First-principles data

## Sb2O5 (space group C2/c)
r2SCAN results
ε_inf: 4.55
ε_ionic: 8.66
optical index n: 2.13
Δn: 0.046
below-bandgap Fresnel reflectance: 0.131
electronic polarizability: 10.5 Å³ per formula unit
experimental value: refractive index = 2 (at 589 nm)

## LaZnFeSnO6 (space group Pc)
r2SCAN+U and HSE06 results
ε_inf: 4.48
ε_ionic: 14.2
optical index n: 2.12
Δn: 0.046
below-bandgap Fresnel reflectance: 0.129
electronic polarizability: 15.8 Å³ per formula unit

## Na2NiO2 (space group Cmc21)
HSE06 results
ε_inf: 3.43
optical index n: 1.85
Δn: 0.283
below-bandgap Fresnel reflectance: 0.089
electronic polarizability: 6.20 Å³ per formula unit

## BiMoO4F (space group C2/m)
HSE06 results
ε_inf: 3.55
optical index n: 1.89
Δn: 0.079
below-bandgap Fresnel reflectance: 0.094
electronic polarizability: 13.6 Å³ per formula unit

## orthorhombic KCdF3
r2SCAN results
ε_inf: 2.24
ε_ionic: 5.99
optical index n: 1.50
Δn: 0.001
below-bandgap Fresnel reflectance: 0.040
electronic polarizability: 5.66 Å³ per formula unit
experimental value: refractive index = 1.46 (at 589 nm)

## Ba4Sb2O (space group I4mm)
r2SCAN and r2SCAN+rVV10 results
ε_inf: 7.94
ε_ionic: 14.1
optical index n: 2.82
Δn: 0.077
below-bandgap Fresnel reflectance: 0.227
electronic polarizability: 42.0 Å³ per formula unit

## Ca2Cu(PO4)2 (space group P-1)
HSE06 results
ε_inf: 2.69
optical index n: 1.64
Δn: 0.085
below-bandgap Fresnel reflectance: 0.059
electronic polarizability: 14.5 Å³ per formula unit

## SrNiN3 (space group C2/m)
HSE06 results
ε_inf: 5.88
optical index n: 2.43
Δn: 1.268
below-bandgap Fresnel reflectance: 0.173
electronic polarizability: 12.5 Å³ per formula unit

## Mg2ZnTeO6 (space group R3)
HSE06 results
ε_inf: 3.45
optical index n: 1.86
Δn: 0.006
below-bandgap Fresnel reflectance: 0.090
electronic polarizability: 11.5 Å³ per formula unit

## Li2Ba3V2O7Cl4 (space group C2/m)
r2SCAN results
ε_inf: 3.21
ε_ionic: 9.01
optical index n: 1.79
Δn: 0.036
below-bandgap Fresnel reflectance: 0.080
electronic polarizability: 33.9 Å³ per formula unit

## Hf2TiS6 (space group C2/m)
r2SCAN and r2SCAN+rVV10 results
ε_inf: 9.45
ε_ionic: 86.4
optical index n: 3.07
Δn: 1.030
below-bandgap Fresnel reflectance: 0.259
electronic polarizability: 33.9 Å³ per formula unit

## β-Al2Te3
HSE06 results
ε_inf: 6.19
optical index n: 2.49
Δn: 0.267
below-bandgap Fresnel reflectance: 0.182
electronic polarizability: 25.2 Å³ per formula unit

## Cu2WO5 (space group C2/m)
r2SCAN and HSE06 results
ε_inf: 3.81
ε_ionic: 4.26
optical index n: 1.95
Δn: 0.134
below-bandgap Fresnel reflectance: 0.104
electronic polarizability: 12.4 Å³ per formula unit

## pyrochlore Y2Pt2O7
r2SCAN results
ε_inf: 6.37
ε_ionic: 7.82
optical index n: 2.52
Δn: 0.000
below-bandgap Fresnel reflectance: 0.187
electronic polarizability: 20.2 Å³ per formula unit

## NbO2I (space group Pnma)
HSE06 results
ε_inf: 5.77
optical index n: 2.40
Δn: 0.240
below-bandgap Fresnel reflectance: 0.170
electronic polarizability: 11.3 Å³ per formula unit

## In2Se3 (space group Cc)
HSE06 results
ε_inf: 6.63
optical index n: 2.58
Δn: 0.050
below-bandgap Fresnel reflectance: 0.194
electronic polarizability: 22.7 Å³ per formula unit
experimental value: In2Se3 (phase not stated): electronic permittivity = 9.53